gas-phase protolysis Sc(Me-amd)Cp2 + HCOOH → Sc(Me-amd)(HCOO)Cp + CpH, Me-amd: N,N'-dimethylacetamidinate
functional: PW6B95-D3(BJ)//ωB97X-D3(BJ)
remark: the same calculation in ωB97M-V missed its lab check on transition metals' reaction enthalpies
ΔrH(298 K): -29.8 kJ/mol

gas-phase ligand exchange Cu(P(CH3)3)(acac) + BH3 → CuH(P(CH3)3) + BH2OC(CH3)(CHC(CH3)(O)), acac: acetylacetonate
functional: PBE0-D3(BJ)//ωB97X-D3(BJ)
remark: not checked against measurements
ΔrH(298 K): -62.3 kJ/mol

the gas-phase protolysis SiH2I2 + CH3CH2OH → SiH2IOCH2CH3 + HI
functional: CCSD(T)//ωB97X-D3(BJ)
ΔrH(298 K): -30.8 kJ/mol

gas-phase protolysis Ir(MeCp)(cod) + N2H4 → Ir(NH2NH)(cod) + MeCpH, MeCpH: 1-methylcyclopentadiene, cod: 1,5-cyclooctadiene
functional: ωB97M-V//ωB97X-D3(BJ)
remark: this method missed its lab check on transition metals' reaction enthalpies
ΔrH(298 K): 151.8 kJ/mol
reaction free energy ΔG at 100 °C and 1 bar: 142.7 kJ/mol
reaction free energy ΔG at 200 °C and 1 bar: 140.0 kJ/mol
reaction free energy ΔG at 300 °C and 1 bar: 137.2 kJ/mol
reaction free energy ΔG at 400 °C and 1 bar: 134.3 kJ/mol

the gas-phase protolysis Sc(Me-amd)3 + HI → Sc(Me-amd)2I + HMe-amd, HMe-amd: N,N'-dimethylacetamidine, Me-amd: N,N'-dimethylacetamidinate
functional: r2SCAN-D4//ωB97X-D3(BJ)
remark: the same calculation in ωB97M-V missed its lab check on transition metals' reaction enthalpies
ΔrH(298 K): -44.4 kJ/mol

gas-phase formation of BH₂Br and AlH₂Br from BHBr₂ and AlH₃ via ligand exchange
functional: ωB97M-V//ωB97X-D3(BJ)
remark: not checked against measurements
ΔrH(298 K): -85.2 kJ/mol
reaction free energy ΔG at 100 °C and 1 bar: -89.7 kJ/mol
reaction free energy ΔG at 200 °C and 1 bar: -90.9 kJ/mol
reaction free energy ΔG at 300 °C and 1 bar: -92.1 kJ/mol
reaction free energy ΔG at 400 °C and 1 bar: -93.3 kJ/mol

homogeneous gas-phase silylation step SiF₄ + Si₂Cl₆ → SiCl₃SiF₃ + SiCl₃F
functional: PW6B95-D3(BJ)//ωB97X-D3(BJ)
remark: not checked against measurements
ΔrH(298 K): 23.8 kJ/mol

the gas-phase abstraction CuCl + GeH3 → Cu + GeH3Cl
functional: CCSD(T)//ωB97X-D3(BJ)
remark: the same calculation in ωB97M-V missed its lab check on transition metals' reaction enthalpies
ΔrH(298 K): -38.9 kJ/mol